Simulation summary

We ran r²SCAN+SOC on a neutral N vacancy (next to 1 Al and 5 Sc) in monoclinic AlIn₃Sc₄N₈ [Pm] (32-atom cell, μi = μi(pure element)) (remark: doubtful: it includes the strain energy of another functional's geometry) and found that its defect formation energy is 4.50 eV.

We ran HISS on the monoclinic SnSr₂S₃ (100) surface [C2/c] (12.6 Å thick) and found that its IP is 3.28 eV.